## a single W adatom on Al(111) with Mg in a quarter of its top layer
r2SCAN+rVV10 results
remark: the adatom is metastable, as it's lower once it enters or rearranges the surface; functionals disagree on its spin; the added element's arrangement is assumed
shortest distance to an Al atom at the most stable adsorption site: 2.47 Å
had at the global-minimum site (zero at the clean surface's outermost atom): 1.34 Å
magnitude of the adatom's Hirshfeld magnetic moment (spin only) at the lowest-energy site: 1.38 μ_B

## a single Pd adatom on bare RuAl(110)
rev-vdW-DF2 results
shortest distance to an Al atom at the most stable adsorption site: 2.43 Å
had at the global-minimum site (zero at the clean surface's outermost atom): 1.81 Å
Bader charge at the lowest-energy site: -0.77 e
magnitude of the adatom's Hirshfeld magnetic moment (spin only) at the lowest-energy site: 0.00 μ_B